Simulation summary

| Compound | System | Functional | Remark | Result |
|---|---|---|---|---|
| zinc-blende Ge₀.₅Si₀.₅ | Re incorporated on the Ge sublattice (Re_Ge) | HSE | - | closest rhenium–silicon distance, charge state 0 2.36 Å; rhenium displacement from the lattice site in the 0 charge state 0.10 Å; closest rhenium–silicon distance, charge state -1 2.33 Å; rhenium displacement from the lattice site in the -1 charge state 0.02 Å |
| gas-phase reaction CF3CHO → CF2CO + HF | - | ωB97M-V//PBE0-D3(BJ) | not checked against measurements | ΔH_rxn at 298 K 194.9 kJ/mol |